Simulation summary

harmonic transition-state theory on optB88-vdW//rev-vdW-DF2 predicts that CH3OH* → CH3O* + H* on Mo(110) already carrying 12.5 × 10¹⁴ CO/cm² (1.12 nm² cell) (remark: the same calculation in rev-vdW-DF2 missed its lab check on clean surfaces' barriers; any barrier to entering the layer is left out) has a log10(sr) at 300 °C, with sr the reactive sticking coefficient without blocking by the layer of -5.9.